Task: estimate the HSE06 result for As_i diffusion in anatase TiO2 (space group I41/amd) (charge state +5).
Answer: 3D migration barrier 1.86 eV

Q: What does r2SCAN+rVV10 give for rock-salt SrSe (space group Fm-3m)?
A: The formation energy relative to the convex hull is 0.0 meV per atom, the cohesive energy (E_coh) is 4.71 eV/atom and the mass density is 4.55 g/cc.
In the lab, SrSe (Fm-3m) shows a cohesive energy of 776 kJ/mol, or 4.02 eV per atom (heats of formation) and a density of 4.544 g/cm³.

Task: estimate the r2SCAN result for a random solid solution of TixZn1−xNiSb (x = 0.25) (space group F-43m).
Answer: volume 17.1 Å3/atom

Task: estimate the r2SCAN result for the (110) face of alpha-ZnP2O6 (space group C2/c) (outermost layer O, subsurface P).
Answer: surface energy γ 0.63 J m⁻²